rhombohedral Sb (R$\bar{3}$m, #166), +0.5% equibiaxial strain in (11$\bar{2}$0) | DFT-PBEsol | lowest optical phonon at the zone centre (negative if imaginary): 92.13 cm⁻¹
Hf$_2$SnSiO$_8$ (Cmm2, #35), at the lattice parameters of Hf$_2$SnTiO$_8$ | PET-OMat-S (machine-learned potential) | lowest optical phonon at the zone centre (negative if imaginary): 82.59 cm⁻¹
Ta$_2$O$_5$ (Cmmm, #65), +1.5% shear, axes [001] and [100] | DFT-PBEsol | lowest optical phonon at the zone centre (negative if imaginary): 12.30 cm⁻¹ | mean electronic relative permittivity: 5.514 | long-wavelength refractive index (mean over directions): 2.348 [measured: unstrained Ta2O5 (phase not stated): electronic permittivity 4.8, refractive index 2.28 (at 400 nm)]
fluorite-type LuH$_2$ | DFT-HSE06 | lowest optical phonon at the zone centre (negative if imaginary): 977.3 cm⁻¹
Cs$_2$NaInCl$_4$ (P2/m, #10) | DFT-PBEsol | lowest optical phonon at the zone centre (negative if imaginary): 19.28 cm⁻¹ | mean electronic relative permittivity: 3.107 | long-wavelength refractive index (mean over directions): 1.763
Hf2ZnN (R-3m), +2.4% biaxial strain in the (0001) plane, other dimensions held | PET-OMat-S (machine-learned potential) | lowest optical phonon at the zone centre (negative if imaginary): 100.1 cm⁻¹
InAl$_3$AsSb$_3$ (R3m, #160), at the lattice parameters of InAl$_3$PSb$_3$ | DFT-r2SCAN | lowest optical phonon at the zone centre (negative if imaginary): 38.78 cm⁻¹
Cs$_5$AuO$_2$Te (P4/mmm, #123) | PET-OMat-S (machine-learned potential) | lowest optical phonon at the zone centre (negative if imaginary): 30.13 cm⁻¹